DFT results

Task: estimate the r2SCAN+rVV10 result for Cs2Pa(O2)F5 (P1).
Answer: net magnetic moment 0.0 μB per atom

Task: estimate the GGA-PBE result for rhombohedral C2 Ta1 W1 (R-3m).
Answer: net magnetic moment 0.0 μB per atom

Task: estimate the r²SCAN result for rhombohedral Ac1 Cs3 F6 (R3).
Answer: formation energy -3.5 eV per atom

Task: estimate the r²SCAN result for orthorhombic Al3 La1 Ni2 (Cmcm).
Answer: formation energy -0.7 eV per atom

Q: What does r2SCAN+rVV10 give for trigonal Co2 F3 O1 (P-3m1)?
A: The net magnetic moment is 0.0 μB per atom.

Task: estimate the GGA-PBE result for tetragonal Cs2 P4 Sn1 Zn3 (P4₂/mcm).
Answer: calculated band gap 0.0 eV

Q: What does r²SCAN give for hexagonal In2 Pt2 Sr1 Zn1 (P6/mmm) (nonmagnetic calculation)?
A: The formation energy is -0.7 eV per atom.

Q: What does r2SCAN+rVV10 give for monoclinic Li1 Na3 O6 Ru2 (C2/m)?
A: The calculated least direct gap is 0.32 eV.

Task: estimate the r2SCAN0 result for triclinic Be1 Cl3 Na1 (P-1).
Answer: formation energy -1.9 eV per atom

Q: What does GGA-PBE give for tetragonal As2 O1 Sr4 (I4/mmm)?
A: The formation energy is -1.6 eV per atom.

Task: estimate the r²SCAN result for TaCuGa (Cmcm).
Answer: formation energy -0.3 eV per atom

Q: What does r2SCAN+U give for monoclinic Mg2 O3 V1 (C2/m)?
A: The energy above competing phases is 4 meV/atom.